At the r²SCAN on r²SCAN+rVV10 geometries level, one HF molecule in non-crystalline SiO$_{2}$ (at one cell's bottleneck, in a ring of 7 Si and 7 O atoms, centred 2.22 Å from the nearest atom of the undisturbed glass, closest contact H to O 1.51 Å) (remark: not checked against measurements; a learned potential made the glass; one of the path's saddles is unconfirmed, so the barrier may be too low) shows a permeation activation energy E$_{P}$ (maximum along the most favorable pathway through the glass, measured from the free gas) of 0.19 eV and an overall diffusion barrier along the optimal minimum-energy path (MEP) through the glass, referenced to the lowest-energy site of 0.58 eV.